clean Si(100)-p(2×2) with buckled dimers, Cl atom (in ClMoO2; bonded to Mo) of reacted MoO2Cl2 (split into ClMoO2 (on Si) and Cl (on Si)), surface coverage 0.85 nm⁻² / r2SCAN+rVV10 (remark: other products may be lower) / chlorine–molybdenum bond length 2.25 angstrom / height h above the top non-H atom of the adsorbate-free slab 3.3 angstrom